TaVO4 (Pmn21) / MACE-MPA-0 (machine-learned potential) / bulk modulus 147 GPa